Simulation summary

Ag2InAlS2Se2 (C2) by DFT-HSE06 → Ag–neighbour distance averaged over the 2 closest atoms 2.586 Å
LiAg2Ga3O6 (C2/m) by DFT-PBEsol → Ag–neighbour distance averaged over the 2 closest atoms 2.020 Å, Li–neighbour distance averaged over the 2 closest atoms 1.946 Å